| Crystal | Symmetry | Functional | Result |
|---|---|---|---|
| LiTlCrO4 | P63 | r²SCAN | hole effective mass in the ab plane 4.7 m_e; mh* along c 3.7 m_e |
| monoclinic At1 Cl1 Ga1 | C2/m, #12 | HSE06 | computed minimum direct band gap 2.46 eV; bandgap calculated with spin–orbit coupling (SOC) 2.05 eV; computed minimum direct band gap with spin-orbit coupling 2.05 eV |
| orthorhombic Ag4 Ca1 Sc1 | Cmmm, #65 | r²SCAN | formation energy from the elements -0.2 eV atom⁻¹ |
| orthorhombic Al1 Ga6 Mg2 | Amm2, #38 | r²SCAN | ρλ along the worst axis 11.5 ×10⁻¹⁶ Ω m² |